Formula, Space group, System, Functional, Remark, Result
MgPbSn2O6, #146, -, PBE, -, direction-averaged hole mass mh (harmonic mean) 2.020 m₀
Zr4S5Se3, -, "2D sheet, +3.2% in-plane biaxial strain", RPBE, -, direction-averaged hole mass mh (harmonic mean) 0.214 m₀
zinc hexafluorostannate, #6, -1% (100) biaxial strain, revPBE+D3, doubtful, direction-averaged hole mass mh (harmonic mean) 8.001 m₀
GaAl4As4P, R3m, -, PBEsol, -, direction-averaged hole mass mh (harmonic mean) 0.229 m₀
PbHfO2S, #123, at p = 15 GPa, PBE, doubtful, direction-averaged hole mass mh (harmonic mean) 0.183 m₀
MoSTe, -, "2D sheet, uniaxial ε = +2% along the shortest lattice translation", LDA (VWN), -, direction-averaged hole mass mh (harmonic mean) 3.658 m₀
Rb2Sn2O3, #166, "+1% (0001) biaxial strain, out-of-plane dimension fixed", PBE, doubtful: the differences between the cells may be largely numerical noise or rounding, direction-averaged hole mass mh (harmonic mean) 0.261 m₀
hexagonal LiZnSb, P63mc, at 3 GPa, PBE+D3, doubtful: the gap is so narrow that the bands may be inverted, direction-averaged hole mass mh (harmonic mean) 0.140 m₀
Rb2LiVS4, Fddd, -, r2SCAN, -, direction-averaged hole mass mh (harmonic mean) 1.999 m₀
SrAg4PbO4, C2, -, PBE, -, direction-averaged hole mass mh (harmonic mean) 1.396 m₀; polycrystalline shear modulus in the Voigt-Reuss-Hill approximation 10.93 GPa; Young's modulus (Voigt–Reuss–Hill average) 29.64 GPa; Hill-averaged Poisson ratio 0.356; longitudinal sound speed in the polycrystalline material 2.665 km s⁻¹
ScInSiGeO7, #1, -1.2% (001) biaxial strain, r2SCAN+D3(BJ)-ATM, -, direction-averaged hole mass mh (harmonic mean) 2.026 m₀
Ga6P5As, #21, -, PBEsol, -, direction-averaged hole mass mh (harmonic mean) 0.187 m₀